When the complex formed by a lattice vacancy and H at an interstitial site in diamond cubic silicon (Fd-3m, No. 227) (minimum-energy configuration at every charge state) is calculated with HSE06 (remark: it may have changed its form), the transition level above the valence band top at -2% biaxial strain in the (001) plane in the most favourable orientation (+1/0) is 0.049 eV and the transition level above the valence band top at -1% strain under uniaxial stress along [110] in the most favourable orientation (+1/0) is 0.073 eV. When H at an interstitial site in zinc-blende aluminum arsenide (minimum-energy configuration at every charge state) is calculated with HSE06 (remark: it may have changed its form; not checked against measurements), the transition level above the valence band top at -2% biaxial strain in the (001) plane in the most favourable orientation (+1/-1) is 0.912 eV. When the complex formed by a Ge vacancy and a Si vacancy in zinc-blende Si0.5Ge0.5 (ordered phase of the alloy, minimum-energy defect configuration at each q) is calculated with HSE06 (remark: the spin is unsure; it may have changed its form; a charge isn't stable at this strain; not checked against measurements), the transition level above the valence band top at -2% biaxial strain in the (001) plane in the most favourable orientation (-2/-3) is 0.592 eV. When a lattice vacancy in diamond-cubic germanium (Fd-3m, No. 227) (minimum-energy configuration at every charge state) is calculated with HSE06 (remark: the spin is unsure; a charge isn't stable at this strain), the transition level above the valence band top at -2% biaxial strain in the (001) plane in the most favourable orientation (0/-1) is 0.509 eV.